Computed values

MgPd6Sb (#123)
functional: r²SCAN
crystallographic density Dx: 10.39 g cm⁻³
formation energy with respect to competing phases: 2 meV atom⁻¹
crystal binding energy relative to isolated atoms: 4.06 eV per atom
N(EF): 0.54 per eV per atom

AlB2-type tantalum diboride (#191)
functional: r²SCAN
crystallographic density Dx: 12.30 g cm⁻³
formation energy with respect to competing phases: 66 meV atom⁻¹
crystal binding energy relative to isolated atoms: 7.42 eV per atom
N(EF): 0.32 per eV per atom
measured: density = 12.54 g/cm³ (hexagonal, theoretical density from lattice), cohesive energy = 502.9 kcal/mol (derived from formation enthalpy at 298 K)

BaCoN (#62)
functional: r²SCAN
crystallographic density Dx: 5.62 g cm⁻³
formation energy with respect to competing phases: -71 meV atom⁻¹
crystal binding energy relative to isolated atoms: 4.40 eV per atom

Y2Ge3 (#2)
functional: r²SCAN
crystallographic density Dx: 6.08 g cm⁻³
formation energy with respect to competing phases: 30 meV atom⁻¹
crystal binding energy relative to isolated atoms: 4.78 eV per atom
N(EF): 0.36 per eV per atom

RbSbF5 (#1)
functional: r²SCAN+rVV10
crystallographic density Dx: 4.19 g cm⁻³
formation energy with respect to competing phases: 33 meV atom⁻¹
crystal binding energy relative to isolated atoms: 3.92 eV per atom

SrAg2GeS4 (#121)
functional: r²SCAN
crystallographic density Dx: 4.65 g cm⁻³
formation energy with respect to competing phases: -19 meV atom⁻¹
crystal binding energy relative to isolated atoms: 3.78 eV per atom
measured: density = 4.688 g/cm³ (tetragonal, calculated from X-ray cell)